formula & case & theory & remark & result \\
\hline
gaseous HfCpH2 & name: (cyclopentadienyl)dihydridohafnium & G0W0@ωB97X-D3(BJ)//ωB97X-D3(BJ) & not checked against measurements & binding energy of occupied level 13 (counted from the highest, with levels of like energy grouped) 27.5 eV \\
gaseous MnCp(CO)2(N2) & name: dicarbonyl(cyclopentadienyl)(dinitrogen)manganese & G0W0@ωB97X-D3(BJ)//ωB97X-D3(BJ) & not checked against measurements & binding energy of occupied level 13 (counted from the highest, with levels of like energy grouped) 16.3 eV; binding energy of occupied level 14 (counted from the highest, with levels of like energy grouped) 18.0 eV; binding energy of occupied level 15 (counted from the highest, with levels of like energy grouped) 18.2 eV; binding energy of occupied level 16 (counted from the highest, with levels of like energy grouped) 18.3 eV; binding energy of occupied level 17 (counted from the highest, with levels of like energy grouped) 18.5 eV; binding energy of occupied level 18 (counted from the highest, with levels of like energy grouped) 18.5 eV \\
gaseous Fe(cod) & name: (1,5-cyclooctadiene)iron & G0W0@ωB97X-D3(BJ)//ωB97X-D3(BJ) & not checked against measurements; spin-contaminated & binding energy of occupied level 13 (counted from the highest, with levels of like energy grouped) 11.8 eV; binding energy of occupied level 14 (counted from the highest, with levels of like energy grouped) 11.8 eV; binding energy of occupied level 15 (counted from the highest, with levels of like energy grouped) 12.1 eV; binding energy of occupied level 16 (counted from the highest, with levels of like energy grouped) 12.5 eV; binding energy of occupied level 17 (counted from the highest, with levels of like energy grouped) 12.5 eV; binding energy of occupied level 18 (counted from the highest, with levels of like energy grouped) 13.4 eV \\
gaseous TiF(NMe2) & name: (dimethylamido)fluorotitanium & G0W0@ωB97X-D3(BJ)//ωB97X-D3(BJ) & not checked against measurements & binding energy of occupied level 13 (counted from the highest, with levels of like energy grouped) 20.2 eV; binding energy of occupied level 14 (counted from the highest, with levels of like energy grouped) 23.2 eV; binding energy of occupied level 15 (counted from the highest, with levels of like energy grouped) 27.4 eV; binding energy of occupied level 16 (counted from the highest, with levels of like energy grouped) 34.2 eV \\
gaseous Zn(OEt) & name: ethoxozinc & G0W0@ωB97X-D3(BJ)//ωB97X-D3(BJ) & not checked against measurements & binding energy of occupied level 13 (counted from the highest, with levels of like energy grouped) 29.5 eV \\
gaseous Ir(C5Me5)(CO)2 & name: dicarbonyl(pentamethylcyclopentadienyl)iridium & G0W0@ωB97X-D3(BJ)//ωB97X-D3(BJ) & not checked against measurements & binding energy of occupied level 13 (counted from the highest, with levels of like energy grouped) 14.6 eV; binding energy of occupied level 14 (counted from the highest, with levels of like energy grouped) 14.8 eV; binding energy of occupied level 15 (counted from the highest, with levels of like energy grouped) 14.8 eV; binding energy of occupied level 16 (counted from the highest, with levels of like energy grouped) 14.9 eV; binding energy of occupied level 17 (counted from the highest, with levels of like energy grouped) 15.0 eV; binding energy of occupied level 18 (counted from the highest, with levels of like energy grouped) 15.3 eV \\
gaseous GeMe3(CH2Ph) & name: (benzyl)trimethylgermane & G0W0@ωB97X-D3(BJ)//ωB97X-D3(BJ) & - & binding energy of occupied level 13 (counted from the highest, with levels of like energy grouped) 16.0 eV; binding energy of occupied level 14 (counted from the highest, with levels of like energy grouped) 16.9 eV; binding energy of occupied level 15 (counted from the highest, with levels of like energy grouped) 18.9 eV; binding energy of occupied level 16 (counted from the highest, with levels of like energy grouped) 19.5 eV \\
gaseous CrS3 & name: chromium trisulfide & G0W0@ωB97X-D3(BJ)//ωB97X-D3(BJ) & not checked against measurements; spin-contaminated & binding energy of occupied level 13 (counted from the highest, with levels of like energy grouped) 20.5 eV; binding energy of occupied level 14 (counted from the highest, with levels of like energy grouped) 21.1 eV; binding energy of occupied level 15 (counted from the highest, with levels of like energy grouped) 21.6 eV; binding energy of occupied level 16 (counted from the highest, with levels of like energy grouped) 22.1 eV \\
gaseous Y(NEtMe)2(OH) & name: bis(ethylmethylamido)(hydroxo)yttrium & G0W0@ωB97X-D3(BJ)//ωB97X-D3(BJ) & not checked against measurements & binding energy of occupied level 13 (counted from the highest, with levels of like energy grouped) 15.3 eV; binding energy of occupied level 14 (counted from the highest, with levels of like energy grouped) 15.5 eV; binding energy of occupied level 15 (counted from the highest, with levels of like energy grouped) 18.8 eV; binding energy of occupied level 16 (counted from the highest, with levels of like energy grouped) 21.0 eV; binding energy of occupied level 17 (counted from the highest, with levels of like energy grouped) 23.7 eV; binding energy of occupied level 18 (counted from the highest, with levels of like energy grouped) 26.5 eV \\
gaseous AuMe(C2H4) & name: (ethylene)(methyl)gold & G0W0@ωB97X-D3(BJ)//ωB97X-D3(BJ) & not checked against measurements & binding energy of occupied level 13 (counted from the highest, with levels of like energy grouped) 25.6 eV \\
gaseous TaCl5(SMe2) & name: pentachloro(dimethyl sulfide)tantalum & G0W0@ωB97X-D3(BJ)//ωB97X-D3(BJ) & not checked against measurements & binding energy of occupied level 13 (counted from the highest, with levels of like energy grouped) 16.4 eV; binding energy of occupied level 14 (counted from the highest, with levels of like energy grouped) 20.8 eV; binding energy of occupied level 15 (counted from the highest, with levels of like energy grouped) 23.7 eV; binding energy of occupied level 16 (counted from the highest, with levels of like energy grouped) 24.4 eV; binding energy of occupied level 17 (counted from the highest, with levels of like energy grouped) 25.0 eV; binding energy of occupied level 18 (counted from the highest, with levels of like energy grouped) 26.3 eV \\
gaseous nPrCOOH & name: butyric acid & G0W0@ωB97X-D3(BJ)//ωB97X-D3(BJ) & not checked against measurements & binding energy of occupied level 13 (counted from the highest, with levels of like energy grouped) 21.1 eV; binding energy of occupied level 14 (counted from the highest, with levels of like energy grouped) 23.4 eV; binding energy of occupied level 15 (counted from the highest, with levels of like energy grouped) 25.6 eV; binding energy of occupied level 16 (counted from the highest, with levels of like energy grouped) 31.6 eV; binding energy of occupied level 17 (counted from the highest, with levels of like energy grouped) 34.2 eV \\
gaseous Mo(NtBu)Br2 & name: dibromo(tert-butylimido)molybdenum & G0W0@ωB97X-D3(BJ)//ωB97X-D3(BJ) & not checked against measurements & binding energy of occupied level 13 (counted from the highest, with levels of like energy grouped) 12.3 eV; binding energy of occupied level 14 (counted from the highest, with levels of like energy grouped) 13.1 eV; binding energy of occupied level 15 (counted from the highest, with levels of like energy grouped) 13.5 eV; binding energy of occupied level 16 (counted from the highest, with levels of like energy grouped) 13.8 eV; binding energy of occupied level 17 (counted from the highest, with levels of like energy grouped) 14.6 eV; binding energy of occupied level 18 (counted from the highest, with levels of like energy grouped) 15.9 eV \\
gaseous AuF2 & name: gold difluoride & G0W0@ωB97X-D3(BJ)//ωB97X-D3(BJ) & not checked against measurements & binding energy of occupied level 13 (counted from the highest, with levels of like energy grouped) 16.8 eV; binding energy of occupied level 14 (counted from the highest, with levels of like energy grouped) 17.8 eV; binding energy of occupied level 15 (counted from the highest, with levels of like energy grouped) 35.5 eV; binding energy of occupied level 16 (counted from the highest, with levels of like energy grouped) 36.1 eV \\
gaseous Si(OMe)4 & name: tetramethoxysilane & G0W0@ωB97X-D3(BJ)//ωB97X-D3(BJ) & not checked against measurements & binding energy of occupied level 13 (counted from the highest, with levels of like energy grouped) 22.4 eV; binding energy of occupied level 14 (counted from the highest, with levels of like energy grouped) 23.0 eV; binding energy of occupied level 15 (counted from the highest, with levels of like energy grouped) 31.0 eV; binding energy of occupied level 16 (counted from the highest, with levels of like energy grouped) 32.0 eV \\
gaseous NiCl2(cod) & name: dichloro(1,5-cyclooctadiene)nickel & G0W0@ωB97X-D3(BJ)//ωB97X-D3(BJ) & not checked against measurements & binding energy of occupied level 13 (counted from the highest, with levels of like energy grouped) 12.3 eV; binding energy of occupied level 14 (counted from the highest, with levels of like energy grouped) 12.3 eV; binding energy of occupied level 15 (counted from the highest, with levels of like energy grouped) 12.3 eV; binding energy of occupied level 16 (counted from the highest, with levels of like energy grouped) 12.5 eV; binding energy of occupied level 17 (counted from the highest, with levels of like energy grouped) 13.0 eV; binding energy of occupied level 18 (counted from the highest, with levels of like energy grouped) 13.1 eV \\
gaseous SnCl2(OiPr) & name: dichloro(isopropoxo)tin & G0W0@ωB97X-D3(BJ)//ωB97X-D3(BJ) & not checked against measurements & binding energy of occupied level 13 (counted from the highest, with levels of like energy grouped) 13.6 eV; binding energy of occupied level 14 (counted from the highest, with levels of like energy grouped) 13.7 eV; binding energy of occupied level 15 (counted from the highest, with levels of like energy grouped) 14.2 eV; binding energy of occupied level 16 (counted from the highest, with levels of like energy grouped) 14.9 eV; binding energy of occupied level 17 (counted from the highest, with levels of like energy grouped) 15.1 eV; binding energy of occupied level 18 (counted from the highest, with levels of like energy grouped) 15.6 eV \\
gaseous WMe5 & name: pentamethyltungsten & G0W0@ωB97X-D3(BJ)//ωB97X-D3(BJ) & not checked against measurements & binding energy of occupied level 13 (counted from the highest, with levels of like energy grouped) 22.1 eV \\
gaseous Si(OH)(OEt)2 & name: diethoxo(hydroxo)silicon & G0W0@ωB97X-D3(BJ)//ωB97X-D3(BJ) & not checked against measurements & binding energy of occupied level 13 (counted from the highest, with levels of like energy grouped) 15.0 eV; binding energy of occupied level 14 (counted from the highest, with levels of like energy grouped) 16.1 eV; binding energy of occupied level 15 (counted from the highest, with levels of like energy grouped) 16.3 eV; binding energy of occupied level 16 (counted from the highest, with levels of like energy grouped) 16.5 eV; binding energy of occupied level 17 (counted from the highest, with levels of like energy grouped) 17.1 eV; binding energy of occupied level 18 (counted from the highest, with levels of like energy grouped) 18.6 eV \\
gaseous Pd(OAc)2 & name: bis(acetato)palladium & G0W0@ωB97X-D3(BJ)//ωB97X-D3(BJ) & not checked against measurements & binding energy of occupied level 13 (counted from the highest, with levels of like energy grouped) 16.5 eV; binding energy of occupied level 14 (counted from the highest, with levels of like energy grouped) 16.9 eV; binding energy of occupied level 15 (counted from the highest, with levels of like energy grouped) 18.7 eV; binding energy of occupied level 16 (counted from the highest, with levels of like energy grouped) 24.5 eV; binding energy of occupied level 17 (counted from the highest, with levels of like energy grouped) 30.4 eV; binding energy of occupied level 18 (counted from the highest, with levels of like energy grouped) 33.6 eV \\
gaseous RuF2Cl & name: chlorodifluororuthenium & G0W0@ωB97X-D3(BJ)//ωB97X-D3(BJ) & not checked against measurements & binding energy of occupied level 13 (counted from the highest, with levels of like energy grouped) 15.0 eV; binding energy of occupied level 14 (counted from the highest, with levels of like energy grouped) 15.3 eV; binding energy of occupied level 15 (counted from the highest, with levels of like energy grouped) 15.4 eV; binding energy of occupied level 16 (counted from the highest, with levels of like energy grouped) 15.5 eV; binding energy of occupied level 17 (counted from the highest, with levels of like energy grouped) 16.8 eV; binding energy of occupied level 18 (counted from the highest, with levels of like energy grouped) 17.0 eV \\
gaseous Ga(EtCp)Me & name: (ethylcyclopentadienyl)(methyl)gallium & G0W0@ωB97X-D3(BJ)//ωB97X-D3(BJ) & not checked against measurements & binding energy of occupied level 13 (counted from the highest, with levels of like energy grouped) 14.8 eV; binding energy of occupied level 14 (counted from the highest, with levels of like energy grouped) 15.4 eV; binding energy of occupied level 15 (counted from the highest, with levels of like energy grouped) 16.6 eV; binding energy of occupied level 16 (counted from the highest, with levels of like energy grouped) 17.6 eV; binding energy of occupied level 17 (counted from the highest, with levels of like energy grouped) 17.8 eV; binding energy of occupied level 18 (counted from the highest, with levels of like energy grouped) 20.3 eV \\